Within r2SCAN meta-GGA, a neutral missing antimony atom in a sheet of Cu₂Sb₂Se₅ (36-atom cell) (remark: doubtful) is found to have a vacuum work function of 5.57 eV. A (001)-oriented surface of Ni₈ZnSi₂ (nickel zinc silicide) [Immm, #71] (15.8 Å film) was studied in r2SCAN meta-GGA, where its vacuum work function equals 5.01 eV. Within DFT (PBEsol), a (100)-oriented surface of Ti-W-Zn compound Ti₅WZn₂ [I4/mmm, #139] (11.3 Å film) is found to have a vacuum work function of 4.41 eV. Within rev-vdW-DF2, a (112̄0)-oriented surface of Ba-Sr-Pt compound BaSrPt [P3m1, #156] (6.6 Å film) is found to have a vacuum work function of 2.71 eV. A (100)-oriented slab of Nb-Pt compound NbPt (about 9 Å thick, with Ta for the outermost Nb) was studied in optB88-vdW, where its vacuum work function equals 5.10 eV. Within r2SCAN meta-GGA, the (110) surface of Al [I4/mmm] (16.0 Å film) is found to have a vacuum work function of 4.37 eV. In the lab, Al (Fm-3m) shows a work function of 4.45 eV (single crystal, (110) face, photoemission). The (110) surface of RhCu4Al5 [P4/m] (9.3 Å film) was studied in HSE06 hybrid DFT, where its vacuum work function equals 4.15 eV. The (010) surface of ZrTaC2 [Pmmn] (9.1 Å film) was studied in optB88-vdW (remark: doubtful), where its vacuum work function equals 3.59 eV. A (112̄0)-oriented slab of Ca-Cu-Al compound CaCu₂Al (about 10 Å thick, with Ga for the outermost Al) was studied in DFT (PBEsol), where its vacuum work function equals 3.82 eV. A (100)-oriented slab of Ta-W-Mo compound Ta₂WMo₆ (about 12 Å thick (on the ordered crystal's own axes), with Nb for the outermost Mo) was studied in r2SCAN meta-GGA, where its vacuum work function equals 3.54 eV. Within HSE06 hybrid DFT, the (110) surface of Fe2CoPt2Ni [P4mm] (7.5 Å film) (remark: doubtful) is found to have a vacuum work function of 4.61 eV. A (101̄0)-oriented surface of Y-Sc-Pt compound YScPt [P6̄2m, #189] (18.3 Å film) was studied in HSE06 hybrid DFT, where its vacuum work function equals 2.79 eV.